Simulation summary

## magnesium indium selenide (MgIn₂Se₄) (space group I4̄2m), +1.6% biaxial strain in the (110) plane, other dimensions held
HISS results
calculated minimum direct band gap: 2.347 eV
E(ε) − E(0): 3.436 meV atom⁻¹
⟨σ∥⟩ (tension positive): 1.173 GPa

## beryllia (BeO) (space group F4̄3m)
DFT-PBEsol results
lattice thermal conductivity (κxx + κyy + κzz)/3 at 300 K: 414.6 W/m·K
κl,avg (300 K, no isotope scattering): 424.8 W/m·K
experiment: BeO (P63mc): thermal conductivity 2.2 W/(cm K) (ceramic, 99.5% BeO)